Calculated properties

## AlN(0001) with OH and H₂O coadsorbed on first-layer Al at fractional coverages of 0.75 and 0.25, respectively, etch step *Al + *OH + HCl(g) + H2O(g) → *Al-Cl + H2O(g) + H2O(g) (HCl turning OH into H2O, with H2O as the proton's relay), computational cell spanning 1.00 nm² in the surface plane
r2SCAN+rVV10 results
remark: not checked against measurements; a better way to the gas may need less; a higher saddle may lie on the way; a lower path may exist; other bonds change too; the polar slab has an unscreened field; the saddle covers only a later part of the step; the surface is metastable, as it has a lower form
overall barrier (largest rise from any state to a later one, desorption included): 3.45 eV

## sulfur in-diffusion at Ru(101̄1), S at 1.5 atoms/nm², initial state the most stable surface site, final state the most stable site 2.15–4.3 Å beneath the surface
rev-vdW-DF2 results
remark: not checked against measurements; the saddle leads to a state with a displaced host atom
overall barrier (without zero-point energy): 6.05 eV
zero-point correction to the barrier: -0.01 eV
rate prefactor (300 °C): 3.7e+12 s⁻¹